{"formula": "monoclinic Li4SnSiS6", "sg": "Cm, monoclinic", "xc": "HSE06", "theoretical band-gap energy [eV]": 2.5}
{"formula": "orthorhombic Be2HgSSe2", "sg": "Cmc2_1, orthorhombic", "xc": "PBEsol", "theoretical band-gap energy [eV]": 1.9}